DFT results

Crystal; Case; Theory; Reacting Ir-O bond length in reactant 1 [Å]; Mayer bond order of the reacting Ir-O bond in the first reactant; Hirshfeld stockholder charge of the first reactant's iridium atom [e]; H–Br bond length (reacting bond, second reactant) [Å]; Mayer bond order in reactant 2 of the H–Br bond involved in the reaction
Ir(acac)(CO)2 + HBr → IrBr(CO)2 + Hacac (gas phase); Hacac: acetylacetone (enol), acac: acetylacetonate; ωB97X-D3(BJ); 2.04; 0.94; 0.09; 1.42; 0.99